First-principles data

formula & space group & case & theory & remark & electron affinity (EA) [eV] & experiment \\
\hline
tetragonal MgZnSe$_{2}$(001) & P$\bar{4}$m2, no. 115 & a half-occupied layer of Zn termination above Se, from the bulk band edges & r2SCAN+rVV10 & - & 3.72 & - \\
M-type GdTaO$_{4}$(11$\bar{1}$) & - & O termination above Gd, from the bulk band edges & HSE06 & - & 0.83 & - \\
cristobalite SiO$_{2}$(100) & P4$_{1}$2$_{1}$2, no. 92 & O termination above Si, from the bulk band edges & r²SCAN & - & 3.03 & SiO2 (amorphous): electron affinity = 0.9 eV (300 K, approximate) \\
triclinic Ba$_{5}$Mo$_{2}$N$_{7}$(010) & P$\bar{1}$, no. 2 & Ba termination above N, from the bulk band edges & HSE06 & The ionisation energy lies outside the usual range, so it may be wrong & 0.18 & - \\
monoclinic ZnMnSi$_{2}$O$_{6}$(100) & C2/c, no. 15 & O termination above O, Si, a half-occupied layer of O and ZnMn, from the bulk band edges & r2SCAN+U & - & 4.26 & - \\
alpha-Mg3Bi2 & P-3m1 & (0001) surface, ending in Mg over Bi, from the bulk band edges & HSE06 & - & 3.22 & - \\
Mg7NiO8 & P4/mmm & (201) surface, ending in half a plane of Mg2O2 over Mg2O2 and MgNiO2, from the bulk band edges & HSE06 & - & 0.45 & - \\
orthorhombic CuInS$_{2}$(010) & Pna2$_{1}$, no. 33 & S termination above CuIn, from the bulk band edges & HSE06 & - & 4.46 & CuInS2 (chalcopyrite, I-42d): electron affinity = 4.04 eV \\
rhombohedral TeSe$_{2}$(01$\bar{1}$8) & R$\bar{3}$m, no. 166 & Se termination above Te, from the bulk band edges & r2SCAN+rVV10 & - & 4.93 & - \\
chalcopyrite BeSiP$_{2}$(001) & - & a half-occupied layer of P termination above BeSi, from the bulk band edges & HSE06 & - & 4.48 & - \\
hexagonal SrBi$_{2}$O$_{6}$(0001) & P6$_{3}$/mcm, no. 193 & a half-occupied layer of Sr termination above 3 O, from the bulk band edges & r²SCAN & - & 3.84 & - \\
trigonal SrMgCoF$_{6}$(10$\bar{1}$0) & P$\bar{3}$1c, no. 163 & a half-occupied layer of Sr$_{2}$F$_{4}$ termination above MgCo, from the bulk band edges & r2SCAN+U & - & 2.15 & - \\
orthorhombic CsMn$_{2}$V$_{2}$O$_{7}$Cl(100) & Pma2, no. 28 & a half-occupied layer of Mn$_{2}$Cl termination above O, from the bulk band edges & HSE06 & - & 2.86 & - \\
tetragonal Cs$_{3}$MgH$_{5}$(101) & I4/mcm, no. 140 & a half-occupied layer of H termination above H and Cs, from the bulk band edges & HSE06 & - & 0.82 & - \\
monoclinic Cd$_{2}$OS(30$\bar{1}$) & Cm, no. 8 & CdOS (out of CdO$_{2}$S$_{2}$) termination above Cd, from the bulk band edges & HSE06 & - & 5.43 & - \\
antifluorite Mg$_{2}$Ge(110) & Fm$\bar{3}$m, no. 225 & a half-occupied layer of Mg$_{2}$Ge termination above Mg$_{2}$Ge, from the bulk band edges & HSE06 & - & 3.36 & - \\